First-principles data

H_i in low-density a-InGaZnO₄ (ρ = 4.75 g/cm³), sample #4 (168 atoms), Fermi level at the CBM, relative to ½H₂; HISS (remark: a learned potential made the glass; the activation energy is too high, to judge by measurements); E_f + E_m (lowest formation energy, long-range migration barrier), q = +1: 0.94 eV
amorphous indium gallium oxide (In:Ga = 3:1 in atomic ratio) with interstitial hydrogen, sample #6 (180 atoms), Fermi level at the CBM, relative to ½H₂; HSE06 (relaxed in HSE06) (remark: a learned potential made the glass; the activation energy is too high, to judge by measurements); E_f + E_m (lowest formation energy, long-range migration barrier), q = +1: 0.00 eV